Simulation summary

1. Ga2Al2PAs3 (No. 8), -1% uniaxial strain parallel to [100]: r2SCAN mean electron mass 0.12 electron masses
2. HfZr2SiO8 (No. 115): PBEsol mean electron mass 0.40 electron masses